Calculated properties

AgMg$_3$Sr$_4$ [P4/mmm], (110) face, 14.3 Å thick film by HISS → workfunction 2.80 eV
PdCa$_3$Ba [Pm$\bar{3}$m], Cd at the Pd position, 1 of 8 replaced by AM05 → density of electronic states g(E) within roughly 0.4 eV on either side of the Fermi level 0.931 states/eV per atom
RbKSb2S4 [#5], tin incorporated on the antimony sublattice (Sn(Sb)) (site 2 of 2), 1 in every 8 substituted by DFT-PBEsol → total spin moment m$_s$ of the cell 1 Bohr magnetons, largest on-site spin moment 0.163 Bohr magnetons
InGaAl2N4 [P-42c], O substituting for N, 1 in 16 by r2SCAN+D3(BJ) → calculated widest DOS gap near the Fermi level E$_F$ 2.257 eV, calculated E$_{LUMO}$ − E$_{HOMO}$ 0.000 eV
Sn$_4$Cu$_2$Ni [R$\bar{3}$m] by DFT-r2SCAN → density of electronic states g(E) within roughly 0.4 eV on either side of the Fermi level 0.383 states/eV per atom
Mo$_4$Ti [R$\bar{3}$m] by DFT (LDA) → density of electronic states g(E) within roughly 0.4 eV on either side of the Fermi level 0.601 states/eV per atom
Rh$_4$Y$_2$MgP$_3$ [C222], As at the P position (8-fold site), 1 of 9 replaced by DFT-HSE06 (remark: doubtful: it includes the strain energy of another functional's geometry) → substitutional energy 0.00 eV
NbTaVC$_3$ [I4mm], (110) face, 8.7 Å thick film by vdW-DF2 → workfunction 4.13 eV
Pt$_3$TeS$_2$Se$_3$ [Cm], two-dimensional crystal, 3-layer slab by rVV10 → calculated minimum direct band gap 0.195 eV
AlAgCoTi [P4mm], (110) face, 16.1 Å thick film by EAM (force field) → surface formation energy 1.30 J/m^2
ZrHf$_4$Se$_{10}$ [C2/m], two-dimensional crystal, 1-layer by HISS → calculated minimum direct band gap 2.269 eV
GaNaAs [C2/m], (001) face, 7.1 Å thick film by DFT-HSE06 → calculated energy band gap 1.07 eV
GaIn$_4$P$_4$As [Imm2], (010) face, 6.2 Å thick film by HISS → E$_{vac}$ − E$_{CBM}$ 4.64 eV
Ru$_2$NiPt [P4mm] by MACE-MPA-0 (machine-learned potential) → shear modulus (VRH average) 126.5 GPa, Young's modulus E in the Hill approximation 320.6 GPa, stiffness matrix element C11 442.6 GPa, stiffness matrix element C12 107.8 GPa, stiffness matrix element C13 166.2 GPa, stiffness matrix element C33 309.8 GPa
Cu$_4$YLa$_3$S$_4$Te$_4$ [P1] by PET-MAD-S 1.6+D3(BJ) (machine-learned potential) → formation energy from the elements -1.52 eV atom⁻¹
stannite ZnCu$_2$SiTe$_4$ [I$\bar{4}$2m], Pt at the Zn position, 1 of 4 replaced by DFT-HSE06 → calculated widest DOS gap near the Fermi level E$_F$ 0.516 eV, calculated E$_{LUMO}$ − E$_{HOMO}$ 0.000 eV [lab value: undoped ZnCu2SiTe4 (tetragonal, I-42m): band gap = 1.47 eV]
BaSe2S [P-421m], (100) surface, 14.1 Å film by HSE03 → E$_{vac}$ − E$_{CBM}$ 3.76 eV
Al$_3$Ga$_3$As$_4$Sb$_2$ [P3m1], Si at the Al position (site 3 of 3), 1 of 12 replaced by DFT-HSE06 → calculated widest DOS gap near the Fermi level E$_F$ 0.511 eV, calculated E$_{LUMO}$ − E$_{HOMO}$ 0.000 eV
HfPo [P6$_3$/mmc], (10$\bar{1}$0) face, 12.8 Å thick film by PET-MAD-S 1.6 (machine-learned potential) → surface formation energy 0.00 J/m^2
FeSeS [P2$_1$/c] by DFT-PBEsol → incompressibility 154 GPa
Cd$_3$Mg$_2$Se$_2$Te$_3$ [I$\bar{4}$m2], (100) face, 6.7 Å thick film by optPBE-vdW (remark: doubtful: it includes the strain energy of another functional's geometry) → surface formation energy 0.41 J/m^2
Al$_4$AgCu$_3$Co$_2$ [Amm2] by DFT-r2SCAN → density of electronic states g(E) within roughly 0.4 eV on either side of the Fermi level 0.455 states/eV per atom, spin polarisation near the Fermi level -26.88 %, largest on-site spin moment 1.930 Bohr magnetons
ZnNi$_3$Sc$_2$ [P6$_3$/mmc], (10$\bar{1}$0) face, 12.9 Å thick film by DFT-PBEsol → workfunction 3.55 eV
PdNiSb [F-43m], (110) surface, 4.1 Å film by HISS → calculated energy band gap 0.00 eV